DFT results

At the r²SCAN+rVV10 + harmonic transition-state theory on rescaled r²SCAN geometries and vibrations level, I migration by the interstitial mechanism in W (space group Im-3m) (under 1 bar of I2, as if the solution stayed dilute and no compound formed) (remark: not checked against measurements; the small cell strains the interstitial, raising its energy; the small cell strains the saddle, raising its energy) shows a log₁₀[Φ/(atoms m⁻¹ s⁻¹)] at 100 °C of -187.3, a log₁₀[Φ/(atoms m⁻¹ s⁻¹)] at 400 °C of -96.3 and a log₁₀[Φ/(atoms m⁻¹ s⁻¹)] at 800 °C of -54.0.

At the LC-ωPBE-D3(BJ)/SMD//B3LYP-D4 with no outer waters level, [Ru(H2O)6]³⁺(aq) + CH4N2O(aq) ⇌ [Ru(CH4N2O)(H2O)5]³⁺(aq) + H2O (ligand, in any protonation state: urea) (remark: the same calculation in ωB97M-V/SMD missed its lab check; the method's mean absolute error on like measurements is 8.8 log units) shows a base-10 logarithm of the binding constant K at 25 °C of 3.7.

According to ωB97X-D3(BJ), gaseous WCl3⁻ (quintet, anion of: tungsten trichloride) has a zero-point vibrational energy of 0.075 eV.

At the r2SCAN level, a Zn atom (bonded to 4 O; 2.40 Å from the defect) at interstitial H (charge +1; as a hydroxyl; nearest metals Zn at 2.4 Å, In at 2.6 Å, Zn at 2.6 Å, Zn at 2.8 Å and In at 2.9 Å) in amorphous InGaZnO4 of low density (5.24 g/cm³) (remark: not checked against measurements; a learned potential made the glass; without the cell's charged background, about 0.2 eV higher per unit of positive charge; with the core hole its sign may differ) shows an initial-state ΔBE(Zn 1s) vs. the Zn mean in the defect-free film of 0.69 eV and an initial-state chemical shift of the Zn 1s XPS binding energy from the same atom's defect-free value of 0.55 eV.

At the transition-state theory on r²SCAN+rVV10 level, one adsorbed Au atom on an Ta(110) substrate (remark: this method missed its lab check on barriers) shows a rate constant k_hop(25 °C) per path, easiest direction of 79000 s⁻¹, a rate constant k_hop(100 °C) per path, easiest direction of 2e+06 s⁻¹, a rate constant k_hop(250 °C) per path, easiest direction of 8.1e+07 s⁻¹ and a rate constant k_hop(400 °C) per path, easiest direction of 6.3e+08 s⁻¹.

According to transition-state theory on r²SCAN+rVV10, the reaction Si-H* + GeCl4 → Si-Cl* + GeHCl3 on Si(100)-(2×1), with one H on each dimer atom (1.18 nm² cell, gas at 10 Pa) (remark: this method missed its lab check on sticking probabilities) has an Arrhenius Ea of the reaction from the adsorbed state at 250 °C of 1.34 eV, a log10 of the prefactor of the reaction from the adsorbed state in s⁻¹ at 250 °C of 12.5, a log10(k/s⁻¹) from the adsorbed state at 250 °C of -0.5, a log10 of the reverse rate constant in s⁻¹ at 250 °C of -4.0 and a log10 of the reactive sticking probability at 250 °C of -14.2.

At the ωB97M-V//ωB97X-D3(BJ) level, gaseous GaMe2(CH2SiMe3) (name: dimethyl(trimethylsilylmethyl)gallium) (remark: not checked against measurements) shows an adiabatic ionization potential of 8.14 eV.

According to HSE06, C_i near the SiO2/4H-SiC interface on the polar c-plane faces (0.9 Å into the amorphous SiO2 from interface 1, the Si face, (0001), of 4H-SiC against SiO2, bonded to 1 C + 1 O + 1 Si at charge +2, bonded to 1 C + 2 Si at charge -2) (remark: one site in one model; the defect moves or rebonds away from this site; this method missed its lab check; includes rebonding) has a vertical (-1 → 0) level relative to the valence band maximum of 4H-SiC of 0.95 eV, an energy gained by relaxing the defect in charge state 0 from the geometry of charge state -1 of 1.38 eV and a ΔQ (0/-1) of 11.8 amu^½ Å.

At the rev-vdW-DF2 level, the dissociation of adsorbed RhO(CH2CHCHCH2) into adsorbed Rh(CH2CHCHCH2) and O on Rh(211) (remark: this method missed its lab check) shows an activation barrier relative to the adsorbed reactant of 0.29 eV.

According to scalar-relativistic r²SCAN, a pair of neutral Ti and Ba atoms in vacuum (most stable electronic state found) has a splitting between the two lowest-energy electron configurations found (R = 2 Å) of 0.07 eV, a splitting between the two lowest-energy electron configurations found (R = 2.2 Å) of 0.12 eV, a splitting between the two lowest-energy electron configurations found (R = 2.4 Å) of 0.26 eV and a splitting between the two lowest-energy electron configurations found (R = 2.6 Å) of 0.34 eV.

At the r²SCAN-D4/SMD//B3LYP-D4 level, the aqueous-phase Ge–Ge cleavage reaction of Ge(GeH3)3-GeH3 (a cluster model for Ge) with F⁻ (3 more waters included explicitly, 1 mol dm⁻³ etchant, proceeds directly with no adduct) (remark: this method missed its lab check; the change with temperature is unreliable; ωB97M-V's barriers for Ge and SiGe are far above those from measured etch rates) shows a log10 of the per-bond transition state theory rate in s⁻¹ at 80 °C in 1 M etchant of -12.4.

At the LAK on r²SCAN geometries level, an H atom (neighbours In at 1.83 Å (which has 5 O), In at 1.98 Å (4 O); nearest O at 2.32 and 2.54 Å) at an O vacancy holding two H (charge 0; as two H on metals; the missing O was bonded to 3 In; nearest metals In at 1.9 Å, In at 2.1 Å, In at 2.1 Å, In at 3.7 Å and In at 3.7 Å) in amorphous In-Ga oxide (In:Ga = 3:1) (remark: such values missed their lab check, which had only other elements; a learned potential made the glass) shows a ²H C_Q of 0.044 MHz and a quadrupolar asymmetry parameter ηQ of 0.51.

At the PBEsol + defect scattering theory level, off-center C on Ni's site in Ni2Si (space group Pnma) (the 4c Ni site whose nearest neighbor is Si at 2.29 Å) (remark: not checked against measurements) shows a direction-averaged residual resistivity per atomic percent in the dilute limit of 33.7 μΩ cm per at.%.

At the r²SCAN+rVV10 level, the etch step (*O)2TiF2 + H2O(g) → (*O)TiF2(OH) + *OH (H2O breaking the Ti-O back bond; once the site has reacted with 1 HF; Ti in place of the reacting Si atom; the site also has a dative bond to *OH) on α-cristobalite SiO2 cut along the (101) plane and hydroxylated to 4.9 Q³ Si–OH groups per nm² (1.63 nm² surface cell) shows a ZPE correction to the activation energy from the adsorbed state of -0.04 eV, a zero-point energy difference, transition state minus isolated reactants of 0.07 eV, a ΔZPE for reactant adsorption of 0.11 eV and a zero-point energy correction to the reaction energy relative to the separated reactants of 0.07 eV.

According to detailed balance with unit sticking on r²SCAN+rVV10//rev-vdW-DF2, Si-terminated HfSi(210) (lattice constants b < c < a) with adsorbed SiH3I (remark: the same calculation in rev-vdW-DF2 missed its lab check on binding energies; some starts fell apart, so it may be short-lived) has a log10 of the desorption rate constant in s⁻¹ at 200 °C of -4.8, a log10 of the desorption rate constant in s⁻¹ at 300 °C of -1.1 and a log10 of the desorption rate constant in s⁻¹ at 400 °C of 1.5.

According to r2SCAN, an O atom (bonded to 4 Zn at 1.94 to 2.02 Å) in amorphous indium-zinc oxide (1:2 In:Zn) (pristine structure from quench run 2) (remark: such values missed their lab check; a learned potential made the glass) has a NQCC C_Q for ¹⁷O of 2.83 MHz and a quadrupolar asymmetry parameter ηQ of 0.70.